DFT results

- a-InGaZnO4 (cooling rate 270 K/ps), O atom (bonded to 2 In and 1 Ga at 1.80 to 2.19 Å), quenched structure 5, no defects: HSE06 on r2SCAN geometries (remark: such values missed their lab check; a learned potential made the glass) electric quadrupole coupling constant C_Q of the O-17 nucleus 4.30 MHz
- amorphous indium-gallium oxide (3:1 In:Ga), O atom (bonded to 4 In; 3.91 Å from the defect) at interstitial H (charge +1; as a hydroxyl; nearest metals In at 2.4 Å, Ga at 2.6 Å, In at 2.7 Å, In at 2.9 Å and Ga at 3.2 Å): r²SCAN (remark: such values missed their lab check; a learned potential made the glass) electric quadrupole coupling constant C_Q of the O-17 nucleus 2.08 MHz, EFG asymmetry parameter η 0.35
- amorphous In-Ga-Zn-O (In:Ga:Zn = 2:1:1), O atom (bonded to 2 In and 1 Ga; to 2 In, 1 Ga and 1 Zn without the defect; 3.08 Å from the defect) at interstitial H (charge -1; as a hydroxyl; nearest metals Ga at 2.4 Å, In at 2.7 Å, In at 2.9 Å, Zn at 2.9 Å and In at 3.1 Å): LAK on r2SCAN geometries (remark: such values missed their lab check; a learned potential made the glass; the structure isn't a minimum in HSE06; it may ionize in a larger cell; metals trap two of the electrons, and in HSE06 such forms are almost never as stable as charge +1; includes a lasting rearrangement of the glass) electric quadrupole coupling constant C_Q of the O-17 nucleus 3.90 MHz
- amorphous In-Ga-Zn oxide (In:Ga:Zn = 3:1:2), O atom (bonded to 1 In, 1 Ga and 2 Zn at 1.88 to 2.35 Å), defect-free, quenched sample 7: r2SCAN with semicore states (remark: such values missed their lab check; a learned potential made the glass) electric quadrupole coupling constant C_Q of the O-17 nucleus 3.14 MHz
- amorphous gallium-zinc oxide (1:2 Ga:Zn), O atom (bonded to 1 Ga and 2 Zn at 1.85 to 1.94 Å), quenched structure 1, no defects: r²SCAN (remark: such values missed their lab check; a learned potential made the glass) electric quadrupole coupling constant C_Q of the O-17 nucleus 4.95 MHz, EFG asymmetry parameter η 0.50
- amorphous indium-gallium oxide (1:1 In:Ga), O atom (bonded to 3 In and 1 Ga at 1.87 to 2.41 Å), quenched structure 1, no defects: HSE06 on r2SCAN geometries (remark: such values missed their lab check; a learned potential made the glass) electric quadrupole coupling constant C_Q of the O-17 nucleus -2.25 MHz
- amorphous In-Ga-Zn-O (In:Ga:Zn = 1:1:2), O atom (bonded to 1 In, 1 Ga and 1 Zn at 1.85 to 2.13 Å), quenched structure 3, no defects: LAK on r2SCAN geometries (remark: such values missed their lab check; a learned potential made the glass) electric quadrupole coupling constant C_Q of the O-17 nucleus 4.20 MHz
- amorphous In-Ga-Zn-O (In:Ga:Zn = 1:2:1), O atom (bonded to 2 Ga and 2 Zn; to 2 Ga and 1 Zn without the defect; 2.99 Å from the defect) at an O vacancy (charge 0; the missing O was bonded to 3 Ga; nearest metals Ga at 1.6 Å, Ga at 1.8 Å, Ga at 2.4 Å, Zn at 2.7 Å and Ga at 3.5 Å): HSE06 on r2SCAN geometries (remark: such values missed their lab check; a learned potential made the glass) electric quadrupole coupling constant C_Q of the O-17 nucleus -4.18 MHz
- amorphous indium-zinc oxide (1:1 In:Zn), O atom (bonded to 3 In and 1 Zn; 2.95 Å from the defect) at interstitial H (charge -1; as H on metal; nearest metals In at 1.8 Å, Zn at 2.3 Å, Zn at 2.7 Å, Zn at 2.9 Å and Zn at 3.0 Å): LAK on r2SCAN geometries (remark: such values missed their lab check; a learned potential made the glass; usually not the lowest form at this charge; includes a lasting rearrangement of the glass) electric quadrupole coupling constant C_Q of the O-17 nucleus 3.14 MHz
- amorphous In-Ga-Zn-O (In:Ga:Zn = 2:1:2), O atom (bonded to 2 In and 2 Ga; 2.49 Å from the defect) at an O vacancy holding one H (charge +1; as H on metal; the missing O was bonded to 1 In and 2 Ga; nearest metals Ga at 2.1 Å, Ga at 2.4 Å, In at 2.7 Å, Zn at 3.2 Å and Zn at 3.2 Å): HSE06 on r2SCAN geometries (remark: such values missed their lab check; a learned potential made the glass) electric quadrupole coupling constant C_Q of the O-17 nucleus 4.14 MHz
- amorphous In-Ga-Zn-O (In:Ga:Zn = 2:2:1), O atom (bonded to 1 In, 1 Ga and 1 Zn at 1.83 to 2.10 Å), quenched structure 2, no defects: r²SCAN (remark: such values missed their lab check; a learned potential made the glass) electric quadrupole coupling constant C_Q of the O-17 nucleus 3.67 MHz, EFG asymmetry parameter η 0.54
- amorphous In-Ga-Zn-O (In:Ga:Zn = 1:3:2), O atom (bonded to 1 In and 2 Ga; to 3 Ga without the defect; 2.89 Å from the defect) at an O vacancy holding one H (charge -1; as H on metal; the missing O was bonded to 1 In and 2 Ga; nearest metals Ga at 1.8 Å, Ga at 2.0 Å, Ga at 2.8 Å, In at 3.0 Å and Zn at 3.3 Å): r²SCAN (remark: such values missed their lab check; a learned potential made the glass; metals trap two of the electrons, and in HSE06 such forms are almost never as stable as charge +1; includes a lasting rearrangement of the glass) electric quadrupole coupling constant C_Q of the O-17 nucleus 4.43 MHz, EFG asymmetry parameter η 0.63
- amorphous Ga-Zn oxide (Ga:Zn = 1:1), O atom (bonded to 4 Zn; 3.01 Å from the defect) at an O vacancy (charge 0; the missing O was bonded to 2 Ga and 1 Zn; nearest metals Zn at 1.6 Å, Ga at 1.6 Å, Ga at 2.7 Å, Zn at 3.7 Å and Ga at 3.7 Å): LAK on r2SCAN geometries (remark: such values missed their lab check; a learned potential made the glass) electric quadrupole coupling constant C_Q of the O-17 nucleus 1.50 MHz
- amorphous gallium-zinc oxide (2:1 Ga:Zn), O atom (bonded to 2 Ga and 1 Zn; 2.83 Å from the defect) at an O vacancy holding one H (charge -1; as H on metal; the missing O was bonded to 2 Ga and 1 Zn; nearest metals Ga at 1.4 Å, Zn at 1.5 Å, Ga at 2.1 Å, Zn at 3.1 Å and Ga at 3.3 Å): LAK on r2SCAN geometries (remark: such values missed their lab check; a learned potential made the glass; metals trap two of the electrons, and in HSE06 such forms are almost never as stable as charge +1) electric quadrupole coupling constant C_Q of the O-17 nucleus 4.75 MHz
- amorphous In-Ga oxide (In:Ga = 2:1), O atom (bonded to 2 In and 1 Ga; 2.57 Å from the defect) at an O vacancy holding two H (charge 0; as two H on metals; the missing O was bonded to 3 In and 1 Ga; nearest metals Ga at 1.9 Å, In at 2.2 Å, In at 2.3 Å, In at 2.5 Å and In at 3.4 Å): r²SCAN (remark: such values missed their lab check; a learned potential made the glass) electric quadrupole coupling constant C_Q of the O-17 nucleus 5.56 MHz, EFG asymmetry parameter η 0.39
- amorphous In-Zn oxide (In:Zn = 2:1), O atom (bonded to 1 In and 3 Zn; 2.82 Å from the defect) at an O vacancy holding one H (charge +1; as H on metal; the missing O was bonded to 2 In and 2 Zn; nearest metals In at 2.1 Å, Zn at 2.2 Å, Zn at 2.6 Å, In at 2.6 Å and Zn at 3.3 Å): r²SCAN (remark: such values missed their lab check; a learned potential made the glass) electric quadrupole coupling constant C_Q of the O-17 nucleus -2.50 MHz, EFG asymmetry parameter η 0.38
- amorphous gallium-zinc oxide (1:5 Ga:Zn), O atom (bonded to 3 Zn; 3.82 Å from the defect) at an O vacancy holding two H (charge 0; as two H on metals; the missing O was bonded to 2 Ga and 1 Zn; nearest metals Ga at 1.7 Å, Zn at 1.9 Å, Ga at 2.9 Å, Zn at 3.4 Å and Zn at 3.6 Å): HSE06 on r2SCAN geometries (remark: such values missed their lab check; a learned potential made the glass; includes a lasting rearrangement of the glass) electric quadrupole coupling constant C_Q of the O-17 nucleus 5.26 MHz
- amorphous In-Ga-Zn-O (In:Ga:Zn = 5:1:3), O atom (bonded to 3 In; 2.92 Å from the defect) at an O vacancy holding one H (charge -1; as H on metal; the missing O was bonded to 3 In and 1 Zn; nearest metals In at 1.7 Å, Zn at 2.1 Å, In at 2.5 Å, In at 2.6 Å and In at 3.4 Å): LAK on r2SCAN geometries (remark: such values missed their lab check; a learned potential made the glass; it may ionize in a larger cell; metals trap two of the electrons, and in HSE06 such forms are almost never as stable as charge +1) electric quadrupole coupling constant C_Q of the O-17 nucleus 4.25 MHz